Computed values

WC gives ZnCd$_{3}$MgS$_{3}$Se$_{2}$ [Cm] (Cm-ordered, unlike-pair fraction 42%) (remark: doubtful: it includes the strain energy of another functional's geometry) an energy per atom referenced to the Cm-ordered phase with 37% unlike pairs of -9.021 meV per atom.